First-principles data

| crystal | case | method | remark | change in the electron barrier on polarization switching (pointing away from the electrode minus toward it) [eV] |
|---|---|---|---|---|
| (001)-oriented polar orthorhombic Hf0.5Zr0.5O2 (space group Pca2_1) between short-circuited (110)-oriented tungsten electrodes | 8 cation planes thick, ordered alloy, bcc W strained to fit the film, abrupt single-domain model, polarization counted from cubic fluorite, with Mo in place of all the outermost cations and 1 O added for each outermost cation at its top interface, at the bottom electrode | PBEsol on r²SCAN+rVV10 geometries | the same calculation in r2SCAN+rVV10 missed its lab check; sensitive to spin; includes any change in the interface's bonding | -0.43 |